Simulation summary

formula & space group & system & functional & remark & result \\
\hline
Li2VF6 & P4_2/mnm, tetragonal & neutral lithium vacancy, supercell size: 36 atoms & PBEsol+U & - & net spin moment of the cell 3 μB; largest spin moment on one atom 0.968 μB \\
Ti2MnFe(110) & P4/mmm, tetragonal & d_slab = 6.2 Å & DFT (PBEsol) & - & net moment 0.44 μB/atom \\
Al3NP2 & P3m1, trigonal & neutral aluminum vacancy (site 6 of 6), 48-site supercell, all Δμ = 0 relative to the elemental phases & LAK & doubtful: it includes the strain energy of another functional's geometry & defect formation energy 5.25 eV \\
AgCuHgGeTe4 & I-4, tetragonal & neutral silver vacancy, 32-site supercell, all Δμ = 0 relative to the elemental phases & PBEsol+D3(BJ) & doubtful: it includes the strain energy of another functional's geometry & defect formation energy 0.43 eV \\
Mg2BeRh5B2 & P4/mbm, tetragonal & carbon dopant on a boron site, substituted fraction x = 1/8 & DFT (PBEsol) & - & substitution energy 1.70 eV \\
MgCdZn3Te5 & - & (010)-oriented slab, slab thickness of about 9 Å, surface indexed in the ordered cell & DFT (r2SCAN) & - & calculated band gap 2.40 eV \\
MnFe2Ge & F-43m, cubic & - & DFT (PBEsol) & - & energy of formation -0.11 eV/atom \\
Zr2PtGe & P21/m & (100) surface, 10.2 Å film & HISS & - & calculated band gap 0.00 eV \\
gray tin (Sn) & - & iron substitutional, dopant: Fe, 12.5% & hybrid DFT (HSE06) & - & density of states within about 0.4 eV of the Fermi level 0.293 states/eV per atom; spin polarisation near the Fermi level 45.97 %; net spin moment of the cell 3.999 μB; largest spin moment on one atom 3.644 μB \\
TiRh2Pd & P4/mmm & neutral Ti-on-Pd antisite, 32-atom cell, from the pure elements & DFT (PBEsol) & - & defect formation energy -0.60 eV \\
Rb5CuBiSb & R3m & - & DFT (PBEsol) & - & bulk modulus 14 GPa \\
W(311) & Pm-3n, cubic & d_slab = 5.1 Å & DFT (r2SCAN) & - & density of states within about 0.2 eV of the Fermi level 0.958 states/eV per atom \\
Hf3Zr2SSe9 & P3m1 & neutral Se vacancy (site 7 of 9), 45-atom cell & rVV10 & doubtful & net spin moment of the cell 0.142 μB; largest spin moment on one atom 0.020 μB \\
MoAl5 & R-3c, rhombohedral & lithium dopant on a molybdenum site, substituted fraction x = 1/8 & DFT (PBEsol) & - & density of states within about 0.4 eV of the Fermi level 0.300 states/eV per atom \\
wurtzite InAs & P63mc & Al substituting for In, 12.5% Al & BLYP & - & calculated gap between filled and empty levels 0.000 eV \\
Ta3B4 & Immm & S substituting for B (3-fold site), 1 in 20 & DFT (r2SCAN) & - & lattice constant a 3.169 Å; lattice constant b 3.305 Å; lattice constant c 14.05 Å; mean distance from the doped site to its 3 nearest neighbours 2.056 Å; change in volume per atom 2.036 % \\